DFT results

Crystal, Symmetry, Functional, Remark, Bulk elastic modulus [GPa]
orthorhombic ordered K0.5Na2.5H2F, #65, PBEsol, -, 29
MgLa2GeO6, C2/m, MACE-MPA-0 (machine-learned potential), -, 150
tetragonal Mg6AgSn, #123, HSE06, -, 46
tetragonal Mg2CuGaSe4, #121, PET-OMat-S (machine-learned potential), -, 52
RbAuI2, P63/mmc, PET-OMAD-S (machine-learned potential), -, 10
TiCoBi, F-43m, PBEsol, -, 138
HfZr2WN4, Pmm2, SevenNet-0 (machine-learned potential), -, 266
monoclinic ZrAu4Ag, #12, PBEsol, -, 154
trigonal BaSr2Te3, #164, r²SCAN, -, 33
AuAgBi4, P4/mmm, PET-OMAD-S (machine-learned potential), -, 62
tetragonal CsBe4As3, #123, PET-OMAD-S (machine-learned potential), -, 50
monoclinic Au2Pd2In, #12, PBEsol, -, 165
La3Mg2Ga, P-3m1, PBEsol, -, 42
hexagonal Mo4ZnGeC2, #187, PET-OMAD-S (machine-learned potential), -, 186
orthorhombic TiVCSi, #25, PET-MAD-S 1.6 (machine-learned potential), doubtful: the cell is unstable against strain in DFT, 156
tetragonal AgIn3As2Se2, #115, LDA, -, 61
monoclinic Pt5Zn, #12, PBEsol, -, 258
trigonal Fe3Al2Sn, #164, PBEsol, -, 188
rhombohedral AuTaO3, #167, PBEsol, -, 225
orthorhombic TiTa2B4, #71, PBEsol, -, 289
cubic Sr2AlFeO6, #225, HSE06, not the ground state, 179
cubic MgNbRuIr, #216, PET-OMAD-S (machine-learned potential), -, 210
cubic Na3SeO4F, #215, PBEsol, -, 44
MgZn2SeTeS, Cm, PBEsol, -, 56